Compound & Space group & Case & Method & Thin-film refractive index (n) at λ = 326 nm & Extinction coefficient k of the film at 326 nm \\
\hline
tantalum(IV) telluride & P63mc, #186 & gap: HSE06, wavelength: 326, period: 89, width: 27, height: 134 & r2SCAN, with independent particles & 3.85 & 2.20 \\